compound  case  theory  remark  result
Al-site S at the [1-10] symmetric tilt Σ3 (112) grain boundary in CsCl-type IrAl  areal solute density 1/0.88 nm⁻²  DFT (r2SCAN)  not checked against measurements  Rice-Wang change in the work of separation per solute atom (negative if embrittling) (solute at its most stable site on either fracture surface) -2.55 eV; change in the work of separation per area (solute at its most stable site on either fracture surface) -0.47 J/m²; free-surface segregation energy from a substitutional site in bulk IrAl (negative if bound) (solute at its most stable site on either fracture surface) -4.34 eV
Ga solute at the Σ9(221)[1-10] STGB in fcc Ag  areal solute density 1/0.76 nm⁻²  DFT (r2SCAN)  only its sign was checked against measurements  Rice-Wang change in the work of separation per solute atom (negative if embrittling) (solute at its most stable site on either fracture surface) 0.02 eV; change in the work of separation per area (solute at its most stable site on either fracture surface) 0.00 J/m²
interstitial N at the coincidence interface of Al3Sc(111) with N-terminated WC-type TaN(0001)  1 solute per 0.87 nm², 1:4 surface unit cell match, twist angle 0°, TaN strain -1.6% and -1.6%  DFT (r2SCAN)  this method missed its lab check; an idealized interface, with no sites tried inside the TaN; the conductor would break within itself first; the fracture surfaces are metastable  Rice-Wang change in the work of separation per solute atom (negative if embrittling) (solute on the TaN fracture surface) 1.66 eV; change in the work of separation per area (solute on the TaN fracture surface) 0.31 J/m²
Co at the Cu(111)/Ru(0001) coincidence interface  one solute per 0.72 nm² of interface, lattice-matched at 13:12 surface cells with a 16.1° twist, mismatch strain of -2.7% and -2.7% taken up by Ru  RPBE  the same calculation in r2SCAN missed its lab check; an idealized interface, with no sites tried inside the Ru; the conductor would break within itself first  Rice-Wang change in the work of separation per solute atom (negative if embrittling) (solute on the Cu fracture surface) 0.25 eV
C11b MoSi2 with Ta substituted on Si sites at the (112)[1-10] symmetric tilt grain boundary  areal solute density 1/0.82 nm⁻²  DFT (PBEsol)  not checked against measurements  Rice-Wang change in the work of separation per solute atom (negative if embrittling) (solute left where the cleavage finds it) 0.71 eV
interstitial N at the coincidence interface of tetragonal MoSi2(110) with Ti-terminated TiN(111)  1 solute per 0.71 nm², 4:9 surface unit cell match, twist angle 0.1°, TiN strain 0.9% and 0.6%  DFT (PBEsol)  the same calculation in r2SCAN missed its lab check; an idealized interface, with no sites tried inside the TiN; the conductor would break within itself first  Rice-Wang change in the work of separation per solute atom (negative if embrittling) (solute on the MoSi2 fracture surface) -0.67 eV
interstitial O at the coincidence interface of Si-terminated NiSi2(111) with Si-terminated 3C-SiC(111)  one solute atom per 1.13 nm², matched at 9:13 surface cells, rotated by 13.9°, SiC strained by 2.9% and 2.9%  DFT (r2SCAN)  this method missed its lab check; an idealized interface, with no sites tried inside the SiC; the conductor would break within itself first; includes a transfer of charge that parted faces wouldn't have  Rice-Wang change in the work of separation per solute atom (negative if embrittling) (solute on the SiC fracture surface) -0.38 eV; change in the work of separation per area (solute on the SiC fracture surface) -0.05 J/m²
S replacing Cu at the (211) twin in θ CuAl2  areal solute density 1/0.74 nm⁻²  DFT (r2SCAN)  not checked against measurements  Rice-Wang change in the work of separation per solute atom (negative if embrittling) (solute at its most stable site on either fracture surface) -2.62 eV; change in the work of separation per area (solute at its most stable site on either fracture surface) -0.57 J/m²; free-surface segregation energy from a substitutional site in bulk CuAl2 (negative if bound) (solute at its most stable site on either fracture surface) -3.12 eV
Cr segregant at the O-terminated Cu(111)/α-Al2O3(0001) coincidence interface  1 solute per 0.72 nm², 13:4 surface unit cell match, twist angle 13.9°, Al2O3 strain -4.2% and -4.2%  DFT (PBEsol)  the same calculation in r2SCAN missed its lab check; an idealized interface, with no sites tried inside the Al2O3; a lower, rearranged form isn't counted; the conductor would break within itself first; the fracture surfaces are metastable; the bare oxygen-rich face may have a lower form  Rice-Wang change in the work of separation per solute atom (negative if embrittling) (solute on the Cu fracture surface) 3.28 eV
Cl substituting for Si at the coincidence interface of B20 CoSi(001) with Ti(0001)  one solute per 1.15 nm² of interface, lattice-matched at 6:15 surface cells with a 0° twist, mismatch strain of 3.4% and -0.5% taken up by Ti  DFT (r2SCAN)  this method missed its lab check; an idealized interface, with no sites tried inside the Ti; the partner has distorted; a lower structure may exist; a lower, rearranged form isn't counted; the host has moments that may be an artifact; the interface was relaxed in a higher electronic state; the conductor would break within itself first  Rice-Wang change in the work of separation per solute atom (negative if embrittling) (solute on the Ti fracture surface) -2.47 eV; change in the work of separation per area (solute on the Ti fracture surface) -0.34 J/m²
fcc Cu Σ3(111)[1-10] symmetrical tilt grain boundary with P solute  areal solute density 1/0.66 nm⁻²  DFT (PBEsol)  only its sign in r2SCAN was checked against measurements  Rice-Wang change in the work of separation per solute atom (negative if embrittling) (solute at its most stable site on either fracture surface) -0.89 eV
S at the Mo(110)/TiN(111) coincidence interface with Ti-terminated TiN  1 solute per 0.98 nm², 14:13 surface unit cell match, twist angle 0.8°, TiN strain 0.2% and -2.7%  RPBE  the same calculation in r2SCAN missed its lab check; an idealized interface, with no sites tried inside the TiN  Rice-Wang change in the work of separation per solute atom (negative if embrittling) (solute on the Mo fracture surface) -3.10 eV
nitrogen interstitial at the coincident-site interface joining NiAl(110) to the Ta-terminated WC-type TaN(0001) face  1 solute per 1.51 nm², 13:20 surface unit cell match, twist angle 16.1°, TaN strain 1.5% and -0.6%  DFT (PBEsol)  the same calculation in r2SCAN missed its lab check; an idealized interface, with no sites tried inside the TaN; the conductor would break within itself first  Rice-Wang change in the work of separation per solute atom (negative if embrittling) (solute on the NiAl fracture surface) 1.11 eV
Si_Al substitutional defect at the Al3Sc(111)/Ti(0001) coincidence-lattice interface  one solute per 0.87 nm² of interface, lattice-matched at 1:4 surface cells with a 0° twist, mismatch strain of -1.6% and -1.6% taken up by Ti  DFT (r2SCAN)  this method missed its lab check; an idealized interface, with no sites tried inside the Ti; a lower structure may exist; a lower, rearranged form isn't counted; the conductor would break within itself first  Rice-Wang change in the work of separation per solute atom (negative if embrittling) (solute on the Ti fracture surface) 0.97 eV; change in the work of separation per area (solute on the Ti fracture surface) 0.18 J/m²
substitutional Si on the Al sublattice at the Σ7 (321)/[-111] STGB in CsCl-type NiAl  areal solute density 1/0.92 nm⁻²  RPBE  not checked against measurements  Rice-Wang change in the work of separation per solute atom (negative if embrittling) (solute left where the cleavage finds it) 0.13 eV
fcc Ir Σ3(112)[1-10] symmetrical tilt grain boundary with N solute  areal solute density 1/0.72 nm⁻²  DFT (r2SCAN)  only its sign was checked against measurements  Rice-Wang change in the work of separation per solute atom (negative if embrittling) (solute left where the cleavage finds it) -2.00 eV; change in the work of separation per area (solute left where the cleavage finds it) -0.44 J/m²